DFT results

TaSi2C3 (P3m1), (11-20) surface, 8.5 Å thick
functional: LDA
work function: 4.59 eV

VSe2, I_{Se} in a sheet, on 1 of 24 sublattice sites
functional: PBEsol
remark: doubtful
work function: 5.25 eV

PdGeBi (C2/m), (100) surface, 17.5 Å thick
functional: r2SCAN+D3(BJ)+SOC
work function: 4.20 eV

Ta3Nb4Co6 (R-3m), (10-11) surface, 8.4 Å thick
functional: r²SCAN
work function: 4.16 eV

HfTa2MoC4 (C2/m), (010) surface, 4.7 Å thick
functional: PBEsol
work function: 4.14 eV

Ca3Ir2Zn3 (Cmcm), (001) surface, 7.4 Å thick
functional: r²SCAN
work function: 3.89 eV

CoSe2, (001) surface slab, film thickness ~10 Å
functional: r²SCAN
work function: 5.42 eV

Mg4Pt2GaGe, (11-20) film, about 11 Å thick (on the ordered crystal's own axes), with Hg for the outermost Mg
functional: HSE06
work function: 4.50 eV